At the hybrid DFT (HSE06) level, the Zn_Sn defect in tetragonal Y-Rh-Sn compound YRh2Sn (space group P4/mmm, tetragonal) (substituted fraction x = 1/8) shows a substitutional energy of -0.13 eV.

At the r2SCAN+D3(BJ) level, the Lu_Sr defect in α-VSr2O4 (space group I4/mmm, tetragonal) (substituted fraction x = 1/10) (remark: doubtful: it includes the strain energy of another functional's geometry) shows a substitutional energy of -1.08 eV.

At the PET-OMAD-S (machine-learned potential) level, the Al_In defect (site 3 of 3) in monoclinic Ga3In3P2Sb4 (space group Cm, monoclinic) (substituted fraction x = 1/9) shows a substitutional energy of -0.43 eV.

According to r2SCAN+SOC, Ag substituting for Pb (site 1 of 3) in MgPb3Sn2S6 (space group P3m1) (1 in 9) has a substitutional energy of 0.95 eV.

At the BEEF-vdW level, Ag substituting for Pb (site 1 of 2) in Pb2ZrNbO6 (space group R3m) (1 in 8) (remark: doubtful: it includes the strain energy of another functional's geometry) shows a substitutional energy of 0.01 eV.

At the BEEF-vdW level, the Sr_Cd defect in B1 CdSe (substituted fraction x = 1/16) shows a substitutional energy of -3.13 eV.

At the hybrid DFT (HSE06) level, the Hg_Al defect in antiperovskite AlY3C (substituted fraction x = 1/8) (remark: doubtful: it includes the strain energy of another functional's geometry) shows a substitutional energy of 0.18 eV.

At the AM05 level, the Sn_Al defect (site 1 of 4) in orthorhombic ordered In0.2Al0.8P0.4As0.6 (space group Imm2, orthorhombic) (substituted fraction x = 1/12) (remark: doubtful: it includes the strain energy of another functional's geometry) shows a substitutional energy of 1.68 eV.

According to WC, the Sn_Ga defect (site 3 of 6) in monoclinic Ga6PAs5 (space group Pm, monoclinic) (substituted fraction x = 1/12) (remark: doubtful: it includes the strain energy of another functional's geometry) has a substitutional energy of 1.12 eV.

At the DFT-PBEsol level, the P_Se defect in cubic ordered ZnSe0.25Te0.75 (space group P-43m, cubic) (substituted fraction x = 1/4) (remark: doubtful) shows a substitutional energy of 1.38 eV.

At the MACE-MPA-0 (machine-learned potential) level, the Zn_Cu defect in tetragonal CuCs5O2Te (space group P4/mmm, tetragonal) (substituted fraction x = 1/4) shows a substitutional energy of -0.09 eV.

At the SOGGA11 level, Ga substituting for Hg (site 1 of 2) in BeHg6Te7 (space group R3) (1 in 12) (remark: doubtful: it includes the strain energy of another functional's geometry) shows a substitutional energy of 0.47 eV.

According to DFT (r2SCAN), the Ba_Sr defect in tetragonal MoSrO4 (substituted fraction x = 1/8) has a substitutional energy of 0.24 eV.

According to DFT (r2SCAN), the Bi_Te defect (site 2 of 2) in tetragonal ordered CdSe0.2Te0.8 (space group I-4m2, tetragonal) (substituted fraction x = 1/12) has a substitutional energy of 2.23 eV.

At the hybrid DFT (HSE06) level, the Rh_Al defect in monoclinic tungsten aluminum oxide WAlO4 (space group C2/m, monoclinic) (substituted fraction x = 1/6) (remark: doubtful: it includes the strain energy of another functional's geometry) shows a substitutional energy of 5.58 eV.

According to DFT-PBEsol, the Ge_P defect in tetragonal CuAgPS4 (space group I-4, tetragonal) (substituted fraction x = 1/5) has a substitutional energy of 0.63 eV.